HSE06 on r2SCAN geometries run on low-density amorphous InGaZnO4 (4.75 g/cm³), Ga atom (bonded to 4 O at 1.80 to 1.88 Å) (the higher in coupling of 2 such), pristine, quenched model 4 (remark: such values missed their lab check; a learned potential made the glass) finished: NQCC C_Q for Ga-71 = -16.8 MHz